Simulation summary

Task: estimate the optB86b-vdW result for ilmenite-type CdGeO3.
Answer: heat of formation -1.59 eV/atom

Task: estimate the r2SCAN result for tetragonal CuPdV3 in #107.
Answer: heat of formation -0.13 eV/atom

Q: What does r2SCAN give for orthorhombic Hf23N12Ti in #25?
A: The heat of formation is -1.35 eV/atom.

Task: estimate the r2SCAN result for trigonal BaGaHSi in #156.
Answer: heat of formation -0.53 eV/atom

Q: What does r2SCAN give for orthorhombic Ca3Pd6Sn5 in #59?
A: The heat of formation is -0.72 eV/atom.

Q: What does r2SCAN give for orthorhombic Ga4Ni4Pr3 in #71?
A: The heat of formation is -0.54 eV/atom.

Task: estimate the r²SCAN+rVV10 result for LiAsSe2 in Cc.
Answer: heat of formation -0.64 eV/atom

Q: What does r2SCAN give for monoclinic IrSi16Ti15 in #8?
A: The heat of formation is -0.74 eV/atom.

Task: estimate the r²SCAN+rVV10 result for orthorhombic CPbZr3 in #63.
Answer: heat of formation -0.70 eV/atom

Task: estimate the r2SCAN result for Rb2SiTe5 in I4/mcm.
Answer: heat of formation -0.61 eV/atom

Task: estimate the r2SCAN result for tetragonal Co2CuSn in #139.
Answer: heat of formation 0.19 eV/atom

Task: estimate the r²SCAN+rVV10 result for monoclinic Li3O6SbZn2 in #12.
Answer: heat of formation -1.93 eV/atom

Q: What does r2SCAN give for trigonal As2C2TiV3 in #156?
A: The heat of formation is -0.73 eV/atom.

Q: What does r2SCAN give for rhombohedral LaN2Zr in #166?
A: The heat of formation is -1.76 eV/atom.

Q: What does r²SCAN+rVV10 give for orthorhombic GdIrSb in #62?
A: The heat of formation is -0.98 eV/atom.

Task: estimate the r2SCAN result for orthorhombic AuP3Pr2 in #62.
Answer: heat of formation -1.20 eV/atom

Q: What does r2SCAN give for hexagonal BaGa2Pt3 in #191?
A: The heat of formation is -0.90 eV/atom.

Task: estimate the r²SCAN+rVV10 result for BaCu2O2 in I41/amd.
Answer: heat of formation -1.52 eV/atom

Task: estimate the r²SCAN+rVV10 result for tetragonal BeSb2Si in #115.
Answer: heat of formation 0.05 eV/atom

Task: estimate the r²SCAN+rVV10 result for monoclinic BaSb2 in #11.
Answer: heat of formation -0.90 eV/atom

Task: estimate the r2SCAN result for PuNiC2 in Amm2.
Answer: heat of formation -0.23 eV/atom

Q: What does r2SCAN give for monoclinic Ag2Ba3S4 in #15?
A: The heat of formation is -1.64 eV/atom.

Q: What does HSE06 give for tetragonal Cu16N32NbP15 in #82?
A: The heat of formation is -0.26 eV/atom.

Q: What does r2SCAN give for L12 Co3Nb in #221 (without spin polarization)?
A: The heat of formation is 0.02 eV/atom.
Experimentally, Co3Nb (phase not stated) has a formation enthalpy of -14.1 kcal/mol (298 K).

Task: estimate the r2SCAN result for orthorhombic Cu5MnPt2 in #55.
Answer: heat of formation -0.25 eV/atom

Q: What does r2SCAN give for monoclinic C4Ta2Ti3 in #12?
A: The heat of formation is -0.91 eV/atom.

Task: estimate the r²SCAN+rVV10 result for tetragonal Ag2SiTe4Zn in #121.
Answer: heat of formation -0.16 eV/atom

Task: estimate the r2SCAN result for monoclinic CuF5Hg in #12.
Answer: heat of formation -1.63 eV/atom

Q: What does r2SCAN give for PdSbO4 in P21/c?
A: The heat of formation is -1.05 eV/atom.

Task: estimate the r2SCAN result for Gd2LuNi9 in R-3m.
Answer: heat of formation -0.34 eV/atom

Task: estimate the r2SCAN result for LiSi3P3 in Pmc21.
Answer: heat of formation -0.28 eV/atom

Q: What does r2SCAN give for tetragonal F10Mg3Tl4 in #139?
A: The heat of formation is -2.93 eV/atom.